Computed values

ωB97M-V/SMD//B3LYP-D4 with 12 explicit outer waters gives the 2-electron reduction of aqueous [GeF(OH)4]⁻ to [GeF(OH)2]⁻ with uptake of 2 H⁺ and loss of 2 H2O (remark: the method's mean absolute error on like measurements is 0.19 V) a standard electrode potential relative to the standard hydrogen electrode (SHE) of -0.18 V.

r2SCAN+rVV10 on r2SCAN geometries gives the recoil ejection of F from the surface of initially clean Cu(111) surface with F at a coverage of 9.1 × 10¹⁴ cm⁻² (outermost F atom with 3 F-Cu bonds to the surface, recoil along the outward surface normal, 0.66 nm² cell, 0 K) (remark: the same calculation in r2SCAN missed its lab check on differences between elements' cohesive energies) an energy cost of removing a neutral fluorine atom with all atomic positions fixed of 3.86 eV.

binary-encounter-Bethe (BEB) theory on G0W0 levels//ωB97X-D3(BJ) predicts that gaseous RuCl (name: ruthenium monochloride) (remark: not checked against measurements) has a total electron ionization (EI) cross-section maximum of 11.1 Å² and an energy of the electron-impact ionisation cross-section maximum of 66 eV.

PBE0-D3(BJ)/SMD//B3LYP-D4 gives the oxidation of the Al–As bond in the AlAs cluster model AlCl2(H2O)-AsH2 by Br2 in aqueous solution (microsolvated by 3 additional H2O, c(etchant) = 1 mol/L, oxidation in multiple steps) (remark: this method missed its lab check; no saddle was found, so a constrained structure stands in for it; includes the metal's uptake of water; the metal may hold too few waters) a Gibbs energy of the first transition state relative to the separated reactants, As-Br forms and Br-Br breaks, 25 °C of -12.5 kJ mol⁻¹.

r2SCAN predicts that gallium nitride (GaN) in F-43m (pure shear stress on the (111) plane in the [11-2] direction) has a minimum acoustic wave modulus ρv_min² (42% shear strain) of 20.3 GPa.

ωB97X-D3(BJ) predicts that the gas-phase insertion TS for Pt(CH3)2(CO)2 + SiCl2 → Pt(SiCl2CH3)(CH3)(CO)2 (singlet-state reaction) has a d(Pt–C) of the breaking bond of 2.34 angstrom, an order of the breaking platinum-carbon bond from Mayer analysis of 0.50, a length of the developing platinum–silicon bond of 2.30 angstrom, a BO_Mayer(Pt–Si) of the forming bond of 0.71, a length of the developing silicon–carbon bond of 2.40 angstrom and a BO_Mayer(Si–C) of the forming bond of 0.49.

PBEsol gives Ni at the Ru(0001)/TiN(111) coincidence interface with N-terminated TiN (interfacial solute density of one atom per 1.01 nm², 16:13 surface cells in coincidence at 13.9°, TiN side strained by 0.3% and 0.3%) (remark: the same calculation in r2SCAN missed its lab check; an idealized interface, with no sites tried inside the TiN) a Rice-Wang change in work of separation per solute atom, solute on the TiN fracture surface (negative if embrittling) of -0.07 eV.

r2SCAN+rVV10//rev-vdW-DF2 gives the reaction Mo((CH3)3CN)2(N(CH3)2)2* + O* → Mo(CH3C(CH2)(CH3)N)((CH3)3CN)(N(CH3)2)2* + OH* on Mo(321) precovered with 7.8 O per nm² (cell cross-section 1.67 nm^2) (remark: the same calculation in rev-vdW-DF2 missed its lab check on clean surfaces' barriers; the layer rearranges into a higher form than its reference, and a lower one may exist; the clean surface's cell may differ in width) a transition-state energy relative to that on the clean surface, both referenced to the gas phase of 2.08 eV.